DFT results

MgO (F-43m) by PBE -> lattice parameter a 4.607 Å, ρ 2.737 g/cm^3, nearest-neighbor distance averaged over all atoms 1.995 Å, minimum distance between any two atoms 1.995 Å [experiment: MgO (magnesia, Fm-3m): density = 3.58 g/cm³]